Calculated properties

Crystal & Symmetry & System & Method & Remark & Result \\
\hline
α-cristobalite SiO2(101) with 4.9 single silanols per nm² & - & reaction O-AlEt2* + N2H4 → O-AlEt(NHNH2)* + C2H6 (co-reactant's ligand exchange; following O-H* + AlEt3 → O-AlEt2* + C2H6; the grafted Al is bonded to one O and one OH of the surface), 1.63 nm² cell & RPBE//r2SCAN+rVV10 & not checked against measurements & reaction energy (from the separated reactants to the separated products) -0.80 eV; reaction energy (from the separated reactants to the separated products, at the best site found) -1.25 eV; reaction energy (from the separated reactants to the adsorbed products, before desorption) -0.46 eV; desorption energy of the gaseous product -0.33 eV \\
amorphous InGaZnO4 with 6.9 OH per nm² & - & band of the O-H stretch of hydrogen-bonded OH bonded to Ga (one mode per cell) at the reacting site after the step O-H* + O-AlMe2* → (O)2AlMe* + CH4 (earlier: AlMe3 monomer binds at O-H and loses Me as CH4), 1.2 nm² cell & DFT-PBEsol & not checked against measurements; one small patch, and a learned potential made the glass; another conformer than in r2SCAN+rVV10; the product may have lower forms; rough, from few k-points & infrared intensity (per cell, summed over both in-plane directions) 510 km/mol \\
hydroxylated monoclinic-phase ZrO$_{2}$($\bar{1}$11) at 4.5 bridging OH per nm² & - & reaction O-H* + Ta(NMe2)5 → O-Ta(NMe2)4* + HNMe2 (first ligand exchange), slab area 1.33 nm² per cell & r2SCAN+rVV10 & this method missed its lab check on barriers; the path ends above the lowest product, and the step's own rise may be far lower & overall barrier (largest rise from any state to a later one, desorption included) 0.90 eV \\
GaN & F-43m & in tension along [110], other stresses relaxed & DFT (r2SCAN) & - & distance between the Ga-N neighbours that the load stretches most (at 12.5% tensile strain) 2.042 Å; distance between the Ga-N neighbours that the load stretches most (at 15% tensile strain) 2.065 Å; distance between the Ga-N neighbours that the load stretches most (at 17.5% tensile strain) 2.088 Å; distance between the Ga-N neighbours that the load stretches most (at 20% tensile strain) 2.111 Å; distance between the Ga-N neighbours that the load stretches most (at 22.5% tensile strain) 2.134 Å; distance between the Ga-N neighbours that the load stretches most (at 25% tensile strain) 2.158 Å \\
monoclinic HfO$_{2}$ & - & $\mathrm{Pb_{Hf}}$ center, charge +1, spin 1/2, about C1 symmetry, nucleus: O with 2 Hf at 2.05 to 2.16 Å and 1 Pb at 2.10 Å, 2.85 Å from the atom with the most spin & r2SCAN on HSE06 geometries & in a test radical the isotropic part was over 25% off the all-electron value & isotropic ¹⁷O hyperfine coupling a -5.16 MHz; axial ¹⁷O hyperfine coupling b (A∥ = a + 2b) -6.71 MHz \\
uncovered (110) face of molybdenum & - & Co atom (bonded to H and 4 C, and to 3 Mo of the surface) of intact adsorbed dicobalt hexacarbonyl tert-butylacetylene, areal coverage of 0.65 per square nanometer & RPBE ΔSCF on r2SCAN+rVV10 geometries & not checked against measurements; partly dissociated, with a bond stretched by over 18%; less sure for a transition metal in a compound & core-level Co 2p3/2 binding-energy shift (relative to Co bonded to 5 C and Co in gaseous CCTBA, after adding the adsorbate-free surface's work function) -2.96 eV \\
Sn(CH$_{3}$)$_{4}$ + OH → Sn(CH$_{2}$)(CH$_{3}$)$_{3}$ + H$_{2}$O (abstraction, gas phase) & - & - & ωB97X-D3(BJ) & - & Hirshfeld charge on the Sn in the first product 0.51 e; O-H distance (new bond in the second product) 0.96 Å; O-H Mayer bond order (new bond in the second product) 1.00; Hirshfeld charge on the O in the second product -0.33 e \\
hydroxylated MgO(111) with 13.1 bridging OH groups per nm² & - & band of the O-H stretch of weakly hydrogen-bonded OH bonded to Hf and three Mg (the lower in wavenumber of 2 such; one mode per cell) at the reacting site after the step O-H* + Hf(NMe2)4 → O-Hf(NMe2)3* + HNMe2, supercell cross-section 0.9 nm² & r2SCAN+rVV10 & such values missed their lab check in r2SCAN+rVV10; the product may have lower forms; rough for a hydrogen-bonded group & anharmonic wavenumber (Morse estimate) 3536 cm-1 \\
zinc-blende GaAs & No. 216 & $\mathrm{Ta_{i}}$ center, charge +2, spin 3/2, about Td symmetry, nucleus: As with 4 Ga at 2.48 to 2.54 Å and 1 Ta at 2.84 Å, 2.84 Å from the atom with the most spin, mean of 6 alike & DD-PBE0 on HSE06 geometries & the isotropic part lacks core polarization & isotropic ⁷⁵As hyperfine coupling a -2.91 MHz; axial ⁷⁵As hyperfine coupling b (A∥ = a + 2b) 12.2 MHz \\
4H-SiC & - & nearest-neighbor $\mathrm{C_{i}}$–$\mathrm{Ga_{Si}}$ pair, 4H polytype, charge -1, on the Si site with 4 C at 1.88 to 1.89 Å and the C site with 4 Si at 1.88 to 1.90 Å, atom: Si with 5 C at 1.86 to 1.94 Å, 1.9 Å from the defect & HSE06 ΔSCF on r2SCAN geometries & such values missed their lab check; the frozen core may make Si's shifts 10 to 20% too large & core-level Si 2p binding-energy shift (relative to the same site in the perfect crystal) -0.64 eV; core-level Si 2p binding-energy shift (relative to the mean over Si's sites in the perfect crystal) -0.62 eV \\
the gas-phase protolysis Al(C2H5)2(NH2) + NH3 → Al(C2H5)(NH2)2 + C2H6 & - & - & ωB97X-D3(BJ) & - & Al-N distance (new bond in the first product) 1.78 Å; Al-N Mayer bond order (new bond in the first product) 1.18; Hirshfeld charge on the Al in the first product 0.57 e; H-C distance (new bond in the second product) 1.10 Å; H-C Mayer bond order (new bond in the second product) 0.98 \\
Ag & No. 225 & vacancy-assisted Al migration, substituting for Ag, as a complex with a vacant Ag site & RPBE on r2SCAN geometries & not checked against measurements & migration barrier (in all three dimensions) 0.47 eV; top of the highest hop in which the guest moves (above the lowest guest-vacancy pair) 0.47 eV; solute-vacancy binding energy (positive if they attract) 0.06 eV \\
sapphire (Al$_{2}$O$_{3}$) & - & nearest-neighbor $\mathrm{Zr_{Al}}$–$\mathrm{Zr_{Al}}$ pair, most stable geometry for each charge state & DFT (r2SCAN) & not checked against measurements & relaxation volume (charge -1, Fermi level at the valence band top) 26.8 Å³; relaxation volume (charge -1, Fermi level at the conduction band bottom) 18.9 Å³ \\
an extra Ni atom in amorphous Ta2O5 & - & charge +2, Fermi level at mid-gap, mean over cells' lowest sites & HSE06 on r2SCAN geometries & not checked against measurements; a learned potential made the glass & solution energy (against a free Ni atom) -5.11 eV \\
β-Ga$_{2}$O$_{3}$ & - & nearest-neighbor $\mathrm{F_{O}}$–$\mathrm{Ca_{Ga}}$ pair, charge +1, spin 1/2, on the O site with 3 Ga at a mean 1.91 Å and the Ga site with 6 O at a mean 2.00 Å, about C1 symmetry, nucleus: Ca with 5 O at 2.13 to 2.31 Å and 1 F at 2.24 Å, part of the defect, 2.31 Å from the atom with the most spin & hybrid DFT (HSE06) & the isotropic part lacks core polarization & principal ⁴³Ca hyperfine value (smallest in size) 1.24 MHz; principal ⁴³Ca hyperfine value (middle in size) 2.64 MHz; principal ⁴³Ca hyperfine value (largest in size) 2.74 MHz \\
uncovered (111) face of copper & - & Zr atom (bonded to 3 N and 5 C) of intact adsorbed ZrCp(NMe2)3, areal coverage of 0.67 per square nanometer & RPBE ΔSCF on r2SCAN+rVV10 geometries & its lab check passed, but had no case like this; its calibration, in a metal, may not carry over; less sure for a transition metal in a compound & core-level Zr 3d5/2 binding energy (from the Fermi level, calibrated to one measured line) 180.72 eV \\